DFT results

(Al, W) co-doped monoclinic ZrO2 (P21/c) with 12.5% Al and 6.25% W on the cation sites, stress-free, one quasi-random Zr26Al4W2O64 cell | HSE06 (remark: not checked against measurements) | calculated band gap (counting any defect levels) 4.2 eV
wurtzite-type AlN with zinc substituted on 12.5% and molybdenum on 4.17% of the cation sites, stress-free, one quasi-random Al40Zn6Mo2N48 cell, single domain | LDA (remark: not checked against measurements; the gap is narrow, which makes responses unsure) | piezoelectric constant e33 1.78 C/m² | piezoelectric constant e31 -0.65 C/m² | piezoelectric constant e15 -0.32 C/m² | piezoelectric constant e31,f of a clamped film -1.31 C/m²
h-BN-like ZnO with 33.3% Mg substitution on the cation sublattice, layers constrained to be planar, clamped to the wurtzite phase's (0001) plane at +2% biaxial strain, one quasi-random Zn32Mg16O48 cell | PBEsol (remark: not checked against measurements) | energy relative to the wurtzite film 103.9 meV per formula unit
gas-phase reaction AlH(CH3)I → AlH(CH3) + I | ωB97M(2)//PBE0-D3(BJ) (remark: not checked against measurements) | reaction enthalpy at 298 K 361.2 kJ/mol
Al(C2H5)3 + CuCl → Al(C2H5)3Cl + Cu reaction with all species adsorbed on Al-terminated θ-CuAl2(001) | RPBE//rev-vdW-DF2 (remark: further bonds break past the saddle) | activation barrier from the separately adsorbed reactants 0.58 eV
PdAl in P213, (210) facet, outer planes as cut: AlPd/AlPd/Pd/Al at depths of 0.0/1.5/1.7/1.8 Å | rev-vdW-DF2 (remark: not checked against measurements) | surface energy 2.1 J/m2
oxygen vacancy (V_O) close to the interface between amorphous Al2O3 and amorphous SiO2, 1.2 Å into the amorphous Al2O3 from interface 1 | r2SCAN (remark: one site in one model; a nearby site is lower; a lower state of another sort isn't counted; includes a wider rearrangement of the stack; a lower structure may be missing; the same calculation in HSE06 missed its lab check) | transition level above valence band of amorphous Al2O3 (+2/0) 2.81 eV
gaseous ReF3, name: rhenium trifluoride | ωB97M-V//ωB97X-D3(BJ) | electronic energy of the quintet relative to the triplet 0.28 eV
adsorbate-free Mo (110) facet, surface Mo atom (bonded to 10 Mo, and to Al of the adsorbate; 0.1 Å below the adsorbate-free surface's top heavy atom) beside intact adsorbed AlMe2(OiPr), coverage 0.89 per nm² | r²SCAN+rVV10 (remark: at best metastable, as a reacted form is lower) | shortest bond length Mo-Mo 2.58 Å | longest bond length Mo-Mo 3.24 Å | bond length Mo-Al (to the adsorbate) 2.66 Å
a-Al2O3 slab with 7.2 surface OH per nm², reaction O-H* + MoO2Cl2 → O-MoO2Cl* + HCl at a full inhibitor layer of CF3C2H4SH (bound by CF3C2H4SH + OH* → C3H4SF3* + H2O; 2.7 per nm²), 1.11 nm² cell, gas at 10 Pa | transition-state theory on rev-vdW-DF2//r²SCAN+rVV10 (remark: not checked against measurements; an unconfirmed saddle; one patch of a glass that a learned potential made; the slab has a lower form; with estimated vibrations) | log10 of the rate constant of the reaction from the adsorbed state in s⁻¹ (400 °C) 3.0
interfacial Al in the Mo(110)/SiO2(0001) coincidence interface (crystalline SiO2, α-quartz structure, O-terminated), one solute atom per 1.19 nm², matched at 17:6 surface cells, rotated by 4.7°, SiO2 strained by -0.9% and -4.3% | PBEsol (remark: the same calculation in r2SCAN missed its lab check; an idealized interface, with no sites tried inside the SiO2; the partner has distorted; the conductor would break within itself first; the fracture surfaces are metastable; the bare oxygen-rich face may have a lower form) | Rice-Wang change in the work of separation per solute atom (negative if embrittling) (solute on the Mo fracture surface) -0.30 eV
amorphous InGaZnO_x (In/Ga/Zn molar ratio 1/3/6), Ga atom (bonded to 4 O; 2.49 Å from the defect) at interstitial H (charge +1; as a hydroxyl; nearest metals Zn at 2.4 Å, Ga at 2.5 Å, Zn at 2.6 Å, Zn at 2.8 Å and Zn at 2.9 Å) | HSE06 on r²SCAN geometries (remark: such values missed their lab check; a learned potential made the glass) | quadrupole coupling C_Q of ⁷¹Ga 15.9 MHz
pristine (100) face of TiN, ordered monolayer of the thiol C12H26S (R-SH → RS* + ½ H2, R = dodecyl), 3.74 molecules per nm², 1 per cell | optB88-vdW on rev-vdW-DF2 geometries (remark: not checked against measurements; noisy by about 0.05 eV) | work function of the uncoated surface 3.20 eV
fluorinated hexagonal wurtzite (P6_3mc) ZnO(10-10) with 11.9 F/nm², reaction Zn* + 2 F* + CH3SH(g) → Zn vacancy + ZnF(SCH3)(g) + HF(g) at a top Zn atom (originally bonded to 4 F and 1 O), 1.34 nm² cell | ωB97M-V//r²SCAN+rVV10 (remark: r2SCAN+rVV10 missed its lab check on which materials etch; the surface is metastable, as it has a lower form) | overall reaction energy per atom removed 2.42 eV
amorphous In-Zn mixed oxide with a molar In-to-Zn ratio of 1:2, Zn atom (neighbours O at 2.02, 2.04, 2.07, 2.11 and 2.13 Å; nearest metal Zn at 2.81 Å; 3.73 Å from the defect) at interstitial H (charge 0; as H on metal; nearest metals Zn at 1.7 Å, In at 2.1 Å, In at 2.5 Å, Zn at 2.9 Å and Zn at 3.0 Å) | LAK on r²SCAN geometries (remark: a learned potential made the glass; the structure isn't a minimum in HSE06; this form is never the stable one in HSE06) | net s spin on the atom (in its PAW sphere) -0.002 electrons | net p spin on the atom (in its PAW sphere) -0.001 electrons | net d spin on the atom (in its PAW sphere) 0.010 electrons
ruthenium monoaluminide (RuAl) in Pm-3m, Li diffusing by the vacancy mechanism, on Al's site, paired with a vacancy of Al | RPBE on r²SCAN geometries (remark: the same calculation in r2SCAN missed its lab check; a structure wasn't relaxed in its final electronic state; an upper bound; the vacancy wasn't relaxed in its final electronic state) | activation energy of diffusion at a fixed vacancy concentration 2.74 eV
gaseous Ga(NEt2)2, name: bis(diethylamido)gallium | ωB97M-V//ωB97X-D3(BJ) (remark: not checked against measurements) | vertical ionization energy 6.80 eV | adiabatic ionization energy 5.58 eV | vertical electron affinity 0.97 eV | adiabatic electron affinity 1.65 eV | anion vertical detachment energy 2.00 eV
aqueous cleavage of the Si-H bond of Si(SiH3)3-H (a cluster model of silicon) by HF2⁻ with NH4⁺, 3 further explicit waters, etchant at 1 mol/L, its parts already together, associative path | r²SCAN-D4/SMD//B3LYP-D4 (remark: this method missed its lab check) | Gibbs energy of the reactant complex relative to the separated reactants (25 °C) 27.7 kJ/mol | Gibbs energy of the first transition state relative to the separated reactants (Si-F forms, 25 °C) 82.9 kJ/mol | Gibbs energy of the intermediate relative to the separated reactants (adduct, 25 °C) 73.5 kJ/mol | Gibbs energy of the second transition state relative to the separated reactants (Si-H breaks and H transfer, 25 °C) 80.5 kJ/mol | Gibbs energy of the product complex relative to the separated reactants (25 °C) -24.5 kJ/mol
cubic SiC (3C, F-43m) with 3.12% of the carbon atoms replaced by arsenic (1.5×10²¹ cm⁻³), periodic array of neutral dopants, at the undoped r2SCAN lattice, no spin-orbit coupling | TASK on r²SCAN geometries (remark: the same calculation in HSE06 missed its lab check) | calculated change in the band gap on doping (between the host-like band edges) -0.196 eV
trimethylaluminum (TMA) adsorbed on clean Nb(110), coverage 0.81 per nm², reacted: split into AlC2H6 (on Nb) and CH3 (on Nb), 1 Al-C bond opened | r²SCAN+rVV10 (remark: this method missed its lab check; counts from the monomer, though the vapour can be largely dimers; other products may be lower) | reactive adsorption energy from the gas (negative if exothermic) -2.68 eV
originally adsorbate-free Ge(100) with buckled dimer rows in p(2×2) order, with 3.1 H nm⁻² added by adsorption, reaction H(g) → H(surface), 1.28 nm² cell | RPBE//r²SCAN+rVV10 (remark: r2SCAN+rVV10 missed its lab check on metals) | mean reaction energy (from zero up to this coverage) -2.64 eV
gaseous CoCl(PH3), name: chloro(phosphine)cobalt | ωB97M-V//ωB97X-D3(BJ) (remark: not checked against measurements) | adiabatic electron affinity 0.66 eV
magnesium monoxide (MgO), La_Mg, charge +1, no free-carrier scattering | r²SCAN + T-matrix and Boltzmann transport (remark: this method missed its lab check on dopants that give free carriers; the defect's scattering is probably a little low) | lattice thermal conductivity at 300 K (1e17 defects/cm³) 53.7 W/(m K) | lattice thermal conductivity at 300 K (1e18 defects/cm³) 53.2 W/(m K) | lattice thermal conductivity at 300 K (1e19 defects/cm³) 49.6 W/(m K) | lattice thermal conductivity at 300 K (1e20 defects/cm³) 34.1 W/(m K) | lattice thermal conductivity at 300 K (1e21 defects/cm³) 13.2 W/(m K)
H:Si0.25Ge0.75(001)-2×1, reaction H* + H* → H2(g) (recombinative desorption) at the two atoms of one dimer (Si-H and Si-H), 2.51 nm² cell | rev-vdW-DF2//r²SCAN+rVV10 (remark: not checked against measurements; one random arrangement of the alloy) | reaction energy (to the separated products) 1.84 eV | reaction energy (to the adsorbed products, before desorption) 1.79 eV | desorption energy of the gaseous product 0.05 eV